Simulation summary

RPBE ΔSCF on r2SCAN+rVV10 geometries run on bare NiAl(110), W atom (bonded to 5 Cl, and to Ni of the surface) of intact adsorbed WCl5, coverage 1.08 per nm² (remark: not checked against measurements; about the mean of a spin-split line; less sure for a transition metal in a compound) finished: W 4f7/2 CLS relative to W coordinated to 6 F in an isolated WF6 molecule, with the pre-adsorption surface work function added = -8.69 eV
HSE06 on r2SCAN geometries run on amorphous oxide with a metal composition of In:Ga:Zn = 3:1:2, Ga atom (bonded to 4 O; 3.26 Å from the defect) at interstitial H (charge -1; as H on metal; nearest metals Zn at 1.8 Å, In at 1.9 Å, In at 2.8 Å, Zn at 3.1 Å and Ga at 3.3 Å) (remark: such values missed their lab check; a learned potential made the glass; usually not the lowest form at this charge; the sign means little, as η is near 1) finished: ⁷¹Ga quadrupole coupling constant (C_Q) = 14.4 MHz
ωB97X-D3(BJ) run on gas-phase oxidative-addition TS for RhCl(PF3)2 + CH3CH2I → Rh(C2H5)ClI(PF3)2, singlet reaction channel finished: imaginary-mode wavenumber (magnitude) = 304 cm^-1, Σq_Hirshfeld (atoms of reactant 1) = -0.12 e
transition-state theory on rev-vdW-DF2//r2SCAN+rVV10 run on amorphous Ta2O5 with 4.7×10¹⁴ OH/cm², reaction Ru(acac)2(CO)2 → Ru(acac)(CO)2* + acac* (Ru(acac)2(CO)2 = bis(acetylacetonato)dicarbonylruthenium), lateral cell area 1.27 nm², under 10 Pa of gas (remark: this method missed its lab check on sticking probabilities; crowded by its periodic images; from a constrained structure, not a true saddle; one patch of a glass that a learned potential made; the slab has a lower form; with estimated vibrations) finished: log10(k/s⁻¹) from the adsorbed state at 250 °C = -6.0
RPBE + transition-state theory with r2SCAN vibrations run on Ti5Si3 (pentatitanium trisilicide) [P6_3/mcm], 0.2 at.% Ti-rich (remark: the same calculation in r2SCAN missed its lab check on diffusion in compounds; a lower path may exist) finished: Arrhenius activation energy of the c-axis mass-transport diffusion coefficient of complete formula units (not a tracer coefficient) at 300 °C = 3.00 eV, log10 of the mass-transport (not tracer) diffusion coefficient of whole formula units in cm²/s at 100 °C along the c axis = -43.2, log10 of the mass-transport (not tracer) diffusion coefficient of whole formula units in cm²/s at 300 °C along the c axis = -29.2, log10 of the mass-transport (not tracer) diffusion coefficient of whole formula units in cm²/s at 400 °C along the c axis = -25.2
r2SCAN ΔSCF on r2SCAN+rVV10 geometries run on bare NiSi(010), in the setting Pnma, whose b is the shortest axis, surface Si atom (bonded to 4 Ni and Si, and to O of the adsorbate; 0.1 Å above the adsorbate-free surface's top heavy atom; one of 2 alike) beside intact adsorbed O3, coverage 0.89 per nm² (remark: its lab check passed, but had no case like this; the thin slab distorts; the surface is metastable, as it has a lower form; at best metastable, as a reacted form is lower) finished: Si 2p3/2 binding energy (referenced to the Fermi level, calibrated to one measured line) = 99.69 eV, E_B(Si 2p3/2) − E_B(substrate Si 2p3/2) = 0.12 eV, Si 2p3/2 BE shift from the substrate line (initial-state part only) = -0.06 eV, final-state contribution to the Si 2p3/2 core-level shift relative to the substrate peak = 0.18 eV
r2SCAN run on RhAl (rhodium aluminide) [Pm-3m], slip by 1/2[1-11] on the (110) plane, 3% out-of-plane tensile strain, with work against the resulting constant stress counted in the energy finished: slip vector magnitude = 2.580 Å
r2SCAN run on interstitial O in a non-crystalline In-Ga-Zn mixed oxide (In:Ga:Zn = 1:2:1 by moles of metal), site hosting a peroxo group at defect charge 0, one O having Zn and In neighbors at 2.03 and 2.17 Å respectively, its partner three In at 2.18, 2.25 and 2.52 Å (remark: a learned potential made the glass; not checked against measurements, and a related check on crystals missed; one site in one model) finished: E(2-/0) - E_VBM = 0.36 eV
ωB97X-D3(BJ) run on gas-phase reaction Mo(CO)5 + Si(NH2)4 → MoH(NHSi(NH2)3)(CO)5, second reactant: a molecular model of an amino group; surface modeled: silicon nitride (remark: the product's new H bridges the metal and a ligand's carbon) finished: Hirshfeld charge on Mo in the product = 0.33 e
HSE06//r2SCAN+rVV10 run on hydroxylated (0001) surface of wurtzite ZnO with 5.6 nm⁻² bridging OH, after F-for-OH exchange of 5.5 nm⁻², removal of one surface atom as ZnF2(g), 1.08 nm² surface cell (remark: not checked against measurements; an upper bound; the polar slab has an unscreened field) finished: removal energy of the most easily removed site found, with surface species providing any ligands = 3.39 eV
RPBE//rev-vdW-DF2 run on an adlayer of CHC on Ir(111), 1.03 nm² cell (remark: the surface itself rearranges) finished: average formation energy per adsorbate at a coverage of 4.8 nm⁻², relative to gas-phase CH4 and H2 = 3.45 eV, average formation energy per adsorbate at a coverage of 5.8 nm⁻², relative to gas-phase CH4 and H2 = 3.56 eV, average formation energy per adsorbate at a coverage of 6.8 nm⁻², relative to gas-phase CH4 and H2 = 3.74 eV, average formation energy per adsorbate at a coverage of 8.7 nm⁻², relative to gas-phase CH4 and H2 = 4.07 eV
HSE06 (relaxed in HSE06) run on interstitial H2 in a-InGaZnO with In:Ga:Zn = 2:1:1, averaged over sites adjacent to voids, E_F at the CBM, relative to H2 gas (remark: a learned potential made the glass; not checked against measurements) finished: E_f(intact H2, q = 0) = 0.26 eV
scalar-relativistic Hartree-Fock run on free pair of neutral tantalum and platinum atoms, lowest state found, E(AB) − E(A) − E(B) (remark: not checked against measurements; lacks spin-orbit coupling, which matters here) finished: interaction energy ΔE_int at 1.8 Å = 4.447 eV, interaction energy ΔE_int at 2 Å = 0.499 eV
HSE06 at r2SCAN's lattice run on Si (silicon), C–Ga defect pair (C_{i}–Ga_{Si}), charge -1, Cs symmetry, local vibrational mode: the 2nd highest of 3 finished: ω_harm (64-site cell, 1 k-point) = 790 cm^-1
HSE06 on r2SCAN geometries run on amorphous In-Zn-O with In:Zn = 2:1, O atom (bonded to 3 In and 1 Zn; 3.28 Å from the defect) at interstitial H (charge +1; as a hydroxyl; nearest metals In at 2.6 Å, Zn at 2.6 Å, In at 2.7 Å, In at 3.1 Å and In at 3.2 Å) (remark: such values missed their lab check; a learned potential made the glass; includes a lasting rearrangement of the glass) finished: nuclear quadrupole coupling constant C_Q of ¹⁷O = 3.55 MHz
PBE0-D3(BJ)//ωB97X-D3(BJ) run on gaseous W(PF3), name: (trifluorophosphine)tungsten (remark: not checked against measurements; a ground state's spin is unsure; lacks the spin-orbit correction) finished: E(neutral) − E(anion) at the anion's equilibrium geometry = 1.98 eV
TASK on r2SCAN+rVV10 geometries run on shorted PbTiO3 FeCAP (P4mm phase, (001) orientation) with SrO-terminated SrRuO3(001) on both sides, TiO2-terminated film of 17 cation planes under -2% biaxial strain, cubic perovskite SrRuO3 electrodes coherently strained to the film, sharp interfaces, monodomain (remark: the same calculation in r2SCAN+rVV10 missed its lab check; sensitive to spin; carriers spilled into the film in r2SCAN+rVV10, so barriers and fields reflect a pinned band edge, not the interface; includes any change in the interface's bonding) finished: electron barrier change ΔΦ_n upon polarization switching (away from the electrode minus toward it) = 2.63 eV
r2SCAN+rVV10 on r2SCAN geometries run on interstitial Rh in amorphous SiO2, midgap Fermi level (remark: not checked against measurements; a learned potential made the glass) finished: ground-state charge state = 1 e
B3LYP-D4/C-PCM run on first transition state in the aqueous cleavage of the Si-Si bond of SiH3-SiH3 (a cluster model of silicon) by HO2⁻ (keeping its O-O bond), 3 further explicit waters, etchant at 1 mol/L, associative path; at this point: Si-O forms finished: Si(central)–Si(leaving) bond length = 2.346 Å, abs(ν_imag) = 39 cm^-1, Si-O distance (forming bond) = 2.178 Å, ∠(incoming group···central atom–leaving group) = 84 degrees
r2SCAN with semicore states run on InGaZnO4 (amorphous, quench rate = 270 K/ps), In atom (bonded to 5 O at 2.10 to 2.30 Å), undefected host, quenched structure no. 5 (remark: such values missed their lab check, which had only other elements; a learned potential made the glass) finished: ¹¹⁵In quadrupolar coupling constant C_Q = 223 MHz
r2SCAN with HSE06 band edges run on alpha-calcium fluoride, Si substitutional on Ca, chemical potentials referenced to the elemental phases (remark: not checked against measurements) finished: defect formation enthalpy with the Fermi energy at midgap = 4.64 eV, most stable charge state with the Fermi level at midgap = 2 e
harmonic transition-state theory on rev-vdW-DF2 run on the reaction SiH3* → SiH2* + H* on Si-terminated TiSi(210) (axes b < c < a) (remark: this method missed its lab check on barriers) finished: 200 °C forward rate constant, log10(k/s⁻¹) = 11.3, 300 °C forward rate constant, log10(k/s⁻¹) = 11.6, 400 °C forward rate constant, log10(k/s⁻¹) = 11.9, log10 of the reverse rate constant in s⁻¹ at 300 °C, per site at unit coverages = 11.9
RPBE-D3//r2SCAN+rVV10 run on TaF5 on Si0.5Ge0.5(100)-(2×1):H, one H on every dimer atom, adsorbed without dissociation, 0.82/nm² (remark: not checked against measurements; one random arrangement of the alloy; counts from the monomer, though the vapour can be largely dimers) finished: E_ads (negative for stable adsorption) = -0.46 eV
rev-vdW-DF2 run on CH3C(C)C(C)CH3* + O* → CH3C(C)C(C)CH2* + OH* step on the (0001) surface of Ru finished: length of the breaking C-H bond in the transition state = 1.45 Å, forming H-O bond distance at the TS = 1.19 Å, imaginary frequency of the transition state (magnitude, rigid slab) = 1272 cm^-1, net Bader charge of the adsorbate at the transition state = -1.56 e, change in forward activation energy on including zero-point energy = -0.14 eV
r2SCAN run on amorphous In-Ga-O with In:Ga = 3:1, In atom (with a share of the trapped electrons; neighbours O at 2.13, 2.21, 2.27 and 2.27 Å; nearest metal In at 2.72 Å; 5.64 Å from the defect) at interstitial H (charge -1; as a hydroxyl; nearest metals In at 2.6 Å, In at 2.6 Å, In at 2.6 Å, In at 2.8 Å and In at 3.1 Å) (remark: not checked against measurements; a learned potential made the glass; it may ionize in a larger cell; metals trap two of the electrons, and in HSE06 such forms are almost never as stable as charge +1; includes a lasting rearrangement of the glass; without the cell's charged background, about 0.2 eV higher per unit of positive charge; with the core hole its sign may differ) finished: initial-state indium 1s core-electron binding energy minus its mean value in the film without defects = 0.03 eV, In 1s binding energy shift in the initial-state approximation, relative to the same atom without the defect = 0.06 eV
r2SCAN run on O vacancy near the amorphous HfO2/amorphous In2O3 interface, a-In2O3 side, 4.2 Å from interface 2, site with 4 In nearest neighbors (remark: one site in one model; one charge is only metastable; the defect moves or rebonds away from this site; not converged with the cell's size; a lower structure may be missing; the same calculation in HSE06 missed its lab check) finished: (+2/0) charge transition level above the VBM of amorphous In2O3 = 2.73 eV
r2SCAN run on amorphous oxide with a metal composition of In:Ga:Zn = 3:2:1, Zn atom (neighbours O at 1.95, 1.97, 1.98 and 2.03 Å; H at 1.67 Å; nearest metal In at 3.04 Å; 1.67 Å from the defect) at interstitial H (charge 0; as H on metal; nearest metals Zn at 1.7 Å, Zn at 2.3 Å, Ga at 2.9 Å, Ga at 3.2 Å and Ga at 3.3 Å) (remark: a learned potential made the glass; the structure isn't a minimum in HSE06; this form is never the stable one in HSE06) finished: l = 0 component of the spin population in the atom's PAW augmentation sphere = -0.005 electrons, spin-up minus spin-down p occupancy of the atom's PAW sphere = 0.006 electrons, d contribution to the atomic spin moment inside the PAW sphere = 0.118 electrons
r2SCAN with HSE06 band edges run on YAG (YAG), Na substitutional on Al, substitutional site 16a, coordination number 6 with O ligands, mean bond length at the site 1.92 Å (remark: a lower state may be missing; a further charge may be stable) finished: minimum stable charge state = -2 e
ωB97M-V/SMD//B3LYP-D4 run on the first intermediate in the aqueous cleavage of the Si-O bond of Si(OH)3-OB(OH)3⁻ (a cluster model of borosilicate glass) by water (helped by H3PO4), 3 further explicit waters, etchant at 1 mol/L, associative path; at this point: adduct finished: WBI of the Si–O bond to the leaving group = 0.51, intrinsic atomic orbital (IAO) charge on the Si center = 1.89 e, IAO charge on the leaving O = -0.74 e
r2SCAN ΔSCF on r2SCAN+rVV10 geometries run on clean (001)-oriented monoclinic HfO2 surface, C atom (in C2H3O; bonded to 3 H and C) of reacted acetic acid (split into C2H3O (on Hf and O) and OH (on Hf)), adsorbed at a surface density of 0.95 × 10¹⁴ per cm² (remark: not checked against measurements; the surface is metastable, as it has a lower form; other products may be lower) finished: C 1s binding energy shift relative to C bonded to 3 H and C in gas-phase AcOH = -0.44 eV, C 1s BE shift due to initial-state effects (ref. C bound to 3 H and C in AcOH vapour) = 0.79 eV, final-state contribution to the C 1s core-level shift relative to C bonded to 3 H and C in gas-phase AcOH = -1.23 eV
HSE06 (partly with r2SCAN force constants) + T-matrix and Boltzmann transport run on corundum (aluminum oxide), Rh substitutional on Al, neutral defect, directionally averaged (remark: the same calculation in r2SCAN missed its lab check) finished: defect concentration at which κ_latt(300 K) is 10% below its defect-free value = 4.3e+19 cm^-3, defect concentration at which κ_latt(300 K) is 50% below its defect-free value = 7.1e+20 cm^-3
scalar-relativistic MP2 run on free pair of neutral vanadium and iridium atoms, head-on impact, CM-frame energies, lowest electronic state obtained (remark: not checked against measurements) finished: r_min at 300 eV = 0.845 Å, r_min at 1000 eV = 0.635 Å, r_min at 3000 eV = 0.4564 Å